Simulation summary

Compound	Symmetry	Case	Functional	Remark	Defect formation enthalpy ΔHf [eV]
LaScNi2Sn2	No. 12	V_Sc[0] center, 24 atoms per supercell, pure elements as reference	r2SCAN+rVV10	-	3.27
YMnCo4	No. 216	V_Co[0] center, 24 atoms per supercell, pure elements as reference	optPBE-vdW	doubtful: it includes the strain energy of another functional's geometry	1.39
Mg4CdZn3O8	No. 156	V_O[0] center (site 2 of 8), 48 atoms per supercell, pure elements as reference	HSE06	doubtful: it includes the strain energy of another functional's geometry	4.82
Ni2PbPtO6	No. 146	V_Ni[0] center (site 2 of 2), 40 atoms per supercell, pure elements as reference	PBEsol	-	0.81
BaNi3Zn2	No. 191	Ne_i[0] center, 36 atoms per supercell, pure elements as reference	r2SCAN	-	2.15
Cu2GeSe3	P31m	neutral Ge vacancy, 36-atom cell, from the pure elements	PBEsol	-	0.17
Hf4NO	No. 2	V_Hf[0] center (next to 1 N and 2 O), 36 atoms per supercell, pure elements as reference	PBEsol	-	3.37
BaZnAl3	No. 107	V_Zn[0] center, 45 atoms per supercell, pure elements as reference	rev-vdW-DF2	doubtful: it includes the strain energy of another functional's geometry	1.39
Pt6Ga8Si	No. 148	V_Ga[0] center (6-fold site), 30 atoms per supercell, pure elements as reference	SevenNet-0 (machine-learned potential)	doubtful: it relaxed to a cell whose proportions differ from the given one's by over 8%	1.19
Zr3PdNiCuAl3	No. 174	Pd_Al[0] center, 27 atoms per supercell, pure elements as reference	HSE06	doubtful: it includes the strain energy of another functional's geometry	0.34
Mg3CdZn3O7	No. 8	Cd_Mg[0] center (site 1 of 3), 28 atoms per supercell, pure elements as reference	LDA	doubtful: it includes the strain energy of another functional's geometry	3.37
Mg2MoPd9	No. 123	V_Pd[0] center (site 3 of 4), 48 atoms per supercell, pure elements as reference	PBEsol	-	1.65
InCr4CoSe8	No. 216	Cu_i[0] center, 28 atoms per supercell, pure elements as reference	r2SCAN	doubtful: it includes the strain energy of another functional's geometry	1.41
Pd3AgCu2	No. 123	Cu_Pd[0] center (8-fold site), 24 atoms per supercell, pure elements as reference	HSE06	doubtful: it includes the strain energy of another functional's geometry	-0.04
GaAl5N4P2	P3m1	neutral Al-on-P antisite (next to 4 Al), 36-atom cell, from the pure elements	r2SCAN	-	2.74
Ga6Se5S	-	V_Se[0] center (site 4 of 5) in a sheet, 36 atoms per supercell, pure elements as reference	r2SCAN+D3(BJ)-ATM	doubtful: it includes the strain energy of another functional's geometry	3.09
La3Pd8Cu	No. 8	V_Pd[0] center (site 1 of 4), 36 atoms per supercell, pure elements as reference	PBEsol	-	1.47
Ca3MnN3	Cmcm	neutral N vacancy (6-fold site), 56-atom cell, from the pure elements	r2SCAN+rVV10	doubtful	3.55
Hf2Cu3Ga	No. 69	V_Hf[0] center (next to 8 Cu, 4 Ga and 2 Hf), 36 atoms per supercell, pure elements as reference	r2SCAN+SOC	doubtful: it includes the strain energy of another functional's geometry	2.58
Zr2TiRuN4	No. 11	V_N[0] center (next to 3 Ti and 3 Zr), 32 atoms per supercell, pure elements as reference	r2SCAN	-	3.61
IrRhIn2	No. 123	In_Rh[0] center, 32 atoms per supercell, pure elements as reference	r2SCAN	-	2.65
TaNbV2O10	No. 1	Vac_O[0] center (site 8 of 10), 28 atoms per supercell, pure elements as reference	r2SCAN	-	1.80
PbPoMnO6	P312	neutral O interstitial, 27-atom cell, from the pure elements	r2SCAN	-	3.43
ZrNb2Al	P4/mmm	neutral Nb interstitial, 32-atom cell, from the pure elements	HSE06	doubtful: it includes the strain energy of another functional's geometry	1.71
Ca2CoPt3Si4	No. 115	V_Si[0] center (site 1 of 3), 30 atoms per supercell, pure elements as reference	BEEF-vdW	doubtful: it includes the strain energy of another functional's geometry	0.82
VW2Si6	No. 21	Vac_V[0] center, 36 atoms per supercell, pure elements as reference	mBEEF	doubtful: it includes the strain energy of another functional's geometry	3.04
HfNi2Si2	No. 129	V_Ni[0] center (5-fold site), 40 atoms per supercell, pure elements as reference	PBEsol	-	2.04
V15Al	No. 221	Vac_V[0] center (site 3 of 4), Al-rich environment, 32 atoms per supercell	r2SCAN	doubtful	2.77
Cd3ZnSe4	No. 215	V_Se[0] center, 32 atoms per supercell, pure elements as reference	r2SCAN	-	2.84
In4Ga4S3Se5	P3m1	neutral In vacancy (site 4 of 4), 48-atom cell, from the pure elements	LDA	doubtful: it includes the strain energy of another functional's geometry	2.95
Fr2PdBr6	Fm-3m	neutral Fr vacancy, 36-atom cell, from the pure elements	SCAN+rVV10	doubtful: it includes the strain energy of another functional's geometry	5.69
Sc6CuTe2	No. 189	V_Te[0] center, 27 atoms per supercell, pure elements as reference	PBEsol	-	4.34